Simulation summary

Sr2LaTa3O11 (Imm2) | DFT-r2SCAN | formation enthalpy -3.39 eV/atom
MgMn2SnO6 (R3) | r2SCAN+U+rVV10 | formation enthalpy -2.18 eV/atom
Ba3BiP (P21/c) | r2SCAN+rVV10 | formation enthalpy -1.19 eV/atom
LaCuOTe (P4/nmm) | r2SCAN+rVV10 | formation enthalpy -2.11 eV/atom
Cd4Te3S (P-43m) | r2SCAN+rVV10 | formation enthalpy -0.56 eV/atom
La16IrPd31B32C16 (I-42m) | DFT-r2SCAN | formation enthalpy -0.58 eV/atom
Hf5O2N5 (C2/m) | DFT-r2SCAN | formation enthalpy -2.32 eV/atom
Mg8Pb (I4/mmm) | DFT-r2SCAN | formation enthalpy -0.03 eV/atom
CaCu9Ga2 (I4_1/amd) | DFT-r2SCAN | formation enthalpy -0.12 eV/atom
Zr27Ti9BN35 (Cm), spin polarization neglected | DFT-r2SCAN | formation enthalpy -1.87 eV/atom
ScHf3N2 (P-3m1) | DFT-r2SCAN | formation enthalpy -1.34 eV/atom
Li2In3SbO8 (R-3m) | DFT-r2SCAN | formation enthalpy -1.86 eV/atom